Calculated properties

crystal & symmetry & system & method & result \\
\hline
Bi$_{2}$Ti$_{2}$O$_{7}$ & C2/m & (110) surface plane, d$_{slab}$ = 11.2 Å & r2SCAN+D3(BJ) & conduction band minimum below the vacuum level 3.3 eV \\
Mg$_{2}$Rh$_{3}$In & P4/mmm & - & MS1 & density of states N(E) averaged over approximately E$_{F}$ ± 0.2 eV 0.384 states/eV per atom \\